Computed values

HSE12 predicts that a (101) slab of Sc4Zn (space group I4/mmm, #139) (6.4 Å thick) (remark: doubtful: it includes the strain energy of another functional's geometry) has a surface energy σ of 1.4 J m-2.
v2-sregTM predicts that the (110) surface of Ti2V2Mn (space group I4/mmm) (8.5 Å film) has a computed E_gap of 0.0 eV.
SG4 predicts that beryllium carbide (space group Fm-3m, #225) has an average electron effective mass of 0.29 m0.
DFT-HSE06 gives a (11-20) slab of RaCa2Sb2 (space group P-3m1, #164) (10.3 Å thick) a computed direct band gap of 1.755 eV.